Task: estimate the r2SCAN+rVV10 result for a Pca2_1 HfO2 (100) slab in vacuum (8 cation layers) (polar axis [001], H2O-covered surfaces (2 H2O/25 Å² each)) (remark: not checked against measurements; sensitive to the arrangement of H).
Answer: absolute value of the vacuum-level discontinuity across the film 0.01 eV and ionization energy shift with respect to the bare film (referenced to the bulk band edge, average of both faces) -1.79 eV

Task: estimate the HSE06 on r2SCAN+rVV10 geometries result for a free-standing (001) film of 6 cation layers cut from tetragonal (P42/nmc) ZrO2 (indexed on a 3.6 × 3.6 × 5.2 Å cell, with 1 × (O replaced by NH) on each face per 26 Å² cell) (remark: not checked against measurements; sensitive to the arrangement of H).
Answer: absolute value of the vacuum-level discontinuity across the film 0.00 eV and ionization energy shift with respect to the bare film (referenced to the bulk band edge, average of both faces) -0.99 eV

Task: estimate the LDA on r2SCAN+rVV10 geometries result for a free-standing (110) film of 6 cation layers cut from tetragonal (P42/nmc) Hf0.5Zr0.5O2 (indexed on a 3.6 × 3.6 × 5.2 Å cell, Hf and Zr in alternate planes, with 2 HCl taken up on each face per 26 Å² cell) (remark: not checked against measurements; it may have no barrier to the lower form; sensitive to the arrangement of H; only metastable).
Answer: absolute value of the vacuum-level discontinuity across the film 0.01 eV